Computed values

Calculations on a short-circuited metal-insulator-metal stack of hexagonal wurtzite Al0.67Sc0.33N(0001) with SrO-terminated SrMoO3(001) on both sides (8 cation planes thick, ordered alloy with zigzag chains of the rarer cation, cubic perovskite SrMoO3 strained to fit the film, abrupt single-domain model) with HSE06 band edges on the r2SCAN+rVV10 line-up (remark: this method missed its lab check; an electrode reconstructed; sensitive to spin; carriers spilled into the film in r2SCAN+rVV10, so barriers and fields reflect a pinned band edge, not the interface) yield a conduction-band offset from the electrode Fermi level (P away from the interface) of 2.24 eV, a Schottky barrier for electrons ΦBn (P toward the contact) of -0.52 eV, a Φp (P pointing away from the interface) of 0.94 eV and a hole barrier height for polarization directed toward the interface of 3.70 eV.
Calculations on a shorted capacitor of wurtzite Al0.67Sc0.33N (0001) between Pt(111) electrodes (8 cation planes thick, ordered alloy with zigzag chains of the rarer cation, at -1% biaxial strain, fcc Pt strained to fit the film, abrupt single-domain model) with PBEsol on r2SCAN+rVV10 geometries (remark: the same calculation in HSE06 missed its lab check) yield a conduction-band offset from the electrode Fermi level (P away from the interface) of 1.67 eV, a Schottky barrier for electrons ΦBn (P toward the contact) of 2.01 eV, a Φp (P pointing away from the interface) of 1.29 eV and a hole barrier height for polarization directed toward the interface of 0.95 eV.
Calculations on a shorted capacitor of wurtzite AlN (0001) between Ni-ended NiAl(001) electrodes (8 cation planes thick, CsCl-type NiAl strained to fit the film, abrupt single-domain model) with r2SCAN+rVV10 (remark: the same calculation in HSE06 missed its lab check; the electrode is strained by up to 6.0%) yield a conduction-band offset from the electrode Fermi level (P away from the interface) of 3.40 eV, a Schottky barrier for electrons ΦBn (P toward the contact) of 2.81 eV, a Φp (P pointing away from the interface) of 1.51 eV and a hole barrier height for polarization directed toward the interface of 2.11 eV.
Calculations on (0001)-oriented wurtzite-type GaN between N-terminated MoN(0001) electrodes at zero bias (8 cation planes thick, NiAs-type MoN strained to fit the film, abrupt single-domain model) with r2SCAN+rVV10 (remark: the same calculation in HSE06 missed its lab check; an electrode reconstructed; carriers spilled into the film in r2SCAN+rVV10, so barriers and fields reflect a pinned band edge, not the interface; in GaN, electron barriers came out too high and hole barriers too low) yield a conduction-band offset from the electrode Fermi level (P away from the interface) of -0.74 eV, a Schottky barrier for electrons ΦBn (P toward the contact) of 1.64 eV, a Φp (P pointing away from the interface) of 3.00 eV and a hole barrier height for polarization directed toward the interface of 0.62 eV.
Calculations on (111)-oriented polar orthorhombic Hf0.5Zr0.5O2 (space group Pca2_1) between short-circuited (0001)-oriented ruthenium electrodes (6 cation planes thick, ordered alloy, hcp Ru strained to fit the film, abrupt single-domain model, polarization counted from cubic fluorite, with 1/2 O added for each outermost cation at its top interface, polarized away from the top interface) with TASK on r2SCAN+rVV10 geometries (remark: the same calculation in HSE06 missed its lab check) yield a conduction-band offset from the electrode Fermi level (P away from the interface) of 2.77 eV, a Schottky barrier for electrons ΦBn (P toward the contact) of 2.44 eV, a Φp (P pointing away from the interface) of 2.54 eV and a hole barrier height for polarization directed toward the interface of 2.87 eV.
With spin-polarized r2SCAN+rVV10 on geometries relaxed without spin, we obtain for a short-circuited SrRuO3/PbTiO3/SrRuO3 (001) capacitor with a tetragonal P4mm film and SrO-terminated electrodes (17 cation planes thick, ending in TiO2, cubic perovskite SrRuO3 strained to fit the film, abrupt single-domain model, with Sn in place of all the outermost cations at its top interface, polarized away from the top interface) (remark: the same calculation in HSE06 missed its lab check; sensitive to spin; carriers spilled into the film in r2SCAN+rVV10, so barriers and fields reflect a pinned band edge, not the interface) a conduction-band offset from the electrode Fermi level (P away from the interface) of 1.08 eV, a Schottky barrier for electrons ΦBn (P toward the contact) of -0.22 eV, a Φp (P pointing away from the interface) of 0.87 eV and a hole barrier height for polarization directed toward the interface of 2.17 eV.
With LDA on r2SCAN+rVV10 geometries, we obtain for a shorted parallel-plate capacitor made of (0001)-oriented WZ Al0.67Sc0.33N and (111)-oriented, titanium-terminated TiN electrodes (8 cation planes thick, ordered alloy with zigzag chains of the rarer cation, rock-salt TiN strained to fit the film, single domain, with 1/3 N added for each outermost cation at its top interface, polarized toward the top interface) (remark: the same calculation in HSE06 missed its lab check; the electrode is strained by up to 5.6%) a conduction-band offset from the electrode Fermi level (P away from the interface) of 0.46 eV, a Schottky barrier for electrons ΦBn (P toward the contact) of 1.29 eV, a Φp (P pointing away from the interface) of 2.37 eV and a hole barrier height for polarization directed toward the interface of 1.54 eV.
Calculations on (0001)-oriented wurtzite-type AlN between Mo-terminated MoN(0001) electrodes at zero bias (8 cation planes thick, NiAs-type MoN strained to fit the film, abrupt single-domain model) with TASK on r2SCAN+rVV10 geometries (remark: the same calculation in HSE06 missed its lab check) yield a conduction-band offset from the electrode Fermi level (P away from the interface) of 3.23 eV, a Schottky barrier for electrons ΦBn (P toward the contact) of 3.89 eV, a Φp (P pointing away from the interface) of 2.80 eV and a hole barrier height for polarization directed toward the interface of 2.13 eV.